DFT results

AuRb2Br7 in I4/mmm by PET-MAD-S 1.6 (machine-learned potential) → lowest optical phonon at the zone centre (negative if imaginary) -27.53 cm⁻¹
MgCd4STe4 in Cm by PET-OMAD-S (machine-learned potential) (remark: without LO-TO splitting) → highest zone-center phonon 324 cm⁻¹
Cu2PtFe in I-4m2 by EAM (force field) → bulk modulus 155 GPa
LuCa3NP2 in Immm by MACE-MPA-0+D3(BJ) (machine-learned potential) (remark: without LO-TO splitting) → highest zone-center phonon 516 cm⁻¹
Zn2Cu2RbAs3 in P-4m2 by r²SCAN → formation energy -0.3 eV per atom
RuCoZr2Si2 in C2/m by HISS → volume 15 Å³ per atom
Sc3RhPd2Ga3 in P-62m by OFR2 → density of states within about 0.2 eV of the Fermi level 0.640 states/eV per atom
SnMn8 in I4/mmm, +2% uniaxial strain along [001] by r²SCAN → mean transverse strain -0.723 %
Pt3Ir3W2 in P-6m2 by GGA-PBEsol → formation energy -0.2 eV per atom
CdNaCO3F in P-6m2 by GGA-PBEsol → lowest optical phonon at the zone centre (negative if imaginary) -190.1 cm⁻¹, mean electronic relative permittivity 2.726, long-wavelength refractive index (mean over directions) 1.651, birefringence (extraordinary less ordinary index) -0.174
Fe3MoB4 in Cm by GGA-PBEsol → density of states within about 0.4 eV of the Fermi level 0.767 states/eV per atom, spin polarisation near the Fermi level -26.50 %, largest spin moment on one atom 1.492 μB, energy relative to the Pm order 34.09 meV/atom
ZrRu5Si4 in P4/mmm by MACE-MPA-0 (machine-learned potential) → volume 14 Å³ per atom